Calculated properties

With PBEsol, we obtain for ordered Sn0.25Si0.75O2 in Cmmm a volume of 8.9 Å³/atom.
With PBE, we obtain for In in Fm-3m an elastic constant C44 of 8.40 GPa and a Poisson's ratio (Hill average) of 0.460. In experiments on In (I4/mmm), the Poisson's ratio is 0.4498 (293 K).